{"formula": "YCu4In", "sg": "F-43m", "xc": "r²SCAN", "net spin moment [Bohr magnetons per atom]": 0.00}
{"formula": "Dy3Co6Sn5", "sg": "Immm", "xc": "r²SCAN", "remark": "4f moments left out", "net spin moment [Bohr magnetons per atom]": 0.00}
{"formula": "MgHgTe2", "sg": "R3m", "xc": "r²SCAN", "net spin moment [Bohr magnetons per atom]": 0.00}
{"formula": "GdHg3 intermetallic", "sg": "P6_3/mmc", "xc": "r²SCAN", "net spin moment [Bohr magnetons per atom]": 0.00}
{"formula": "niobium iron phosphide (Nb4FeP)", "sg": "P4/mcc", "xc": "r²SCAN", "net spin moment [Bohr magnetons per atom]": 0.21}
{"formula": "nickel gallium chromium oxide (NiGaCrO4)", "sg": "P4_122", "xc": "r2SCAN+U", "net spin moment [Bohr magnetons per atom]": 0.00}
{"formula": "NaClF4", "sg": "I4/mcm", "xc": "r²SCAN", "net spin moment [Bohr magnetons per atom]": 0.00}
{"formula": "MgSiAsP", "sg": "I2_12_12_1", "xc": "r2SCAN+rVV10", "net spin moment [Bohr magnetons per atom]": 0.00}
{"formula": "NaCeSe2", "sg": "R-3m", "xc": "r2SCAN+rVV10", "remark": "the magnetic order is undecided", "net spin moment [Bohr magnetons per atom]": 0.25}
{"formula": "tantalum selenide (Ta3Se2)", "sg": "I4/mmm", "xc": "r2SCAN+rVV10", "net spin moment [Bohr magnetons per atom]": 0.00}
{"formula": "LiAu2Bi", "sg": "Cmcm", "xc": "r2SCAN+rVV10", "net spin moment [Bohr magnetons per atom]": 0.00}
{"formula": "Hf3SiC", "sg": "Cmcm", "xc": "r²SCAN", "net spin moment [Bohr magnetons per atom]": 0.00}
{"formula": "BaPbO3", "sg": "Imma", "xc": "r²SCAN", "net spin moment [Bohr magnetons per atom]": 0.00}
{"formula": "Mg(BF4)F", "sg": "C2/c", "xc": "r²SCAN", "net spin moment [Bohr magnetons per atom]": 0.00}
{"formula": "Dy3NiGaSe7", "sg": "P63", "xc": "r²SCAN", "remark": "4f moments left out", "net spin moment [Bohr magnetons per atom]": 0.00}
{"formula": "hafnium vanadium fluoride (HfVF6)", "sg": "Fm-3m", "xc": "r2SCAN+U", "net spin moment [Bohr magnetons per atom]": 0.00}
{"formula": "shandite-type Rh3Pb2Se2", "xc": "r²SCAN", "net spin moment [Bohr magnetons per atom]": 0.00}
{"formula": "indium chromium fluoride (In3CrF6)", "sg": "R-3", "xc": "r2SCAN+U", "remark": "the magnetic order is undecided", "net spin moment [Bohr magnetons per atom]": 0.30}
{"formula": "calcium aluminum nitride (Ca3Al3N5)", "sg": "P-1", "xc": "r²SCAN", "net spin moment [Bohr magnetons per atom]": 0.00}
{"formula": "Ga2GeBi2", "sg": "C2/m", "xc": "r2SCAN+rVV10", "net spin moment [Bohr magnetons per atom]": 0.00}
{"formula": "LaNiAs2", "sg": "I-4m2", "xc": "r²SCAN", "net spin moment [Bohr magnetons per atom]": 0.00}
{"formula": "lanthanum magnesium oxide (La2MgO4)", "sg": "Cmce", "xc": "HSE06", "net spin moment [Bohr magnetons per atom]": 0.00}
{"formula": "iron niobium telluride (FeNbTe2)", "sg": "P2_1/c", "xc": "r2SCAN+rVV10", "remark": "the magnetic order is undecided", "net spin moment [Bohr magnetons per atom]": 0.50}
{"formula": "ThFe2Co3 intermetallic", "sg": "Cmmm", "xc": "r²SCAN", "net spin moment [Bohr magnetons per atom]": 1.49}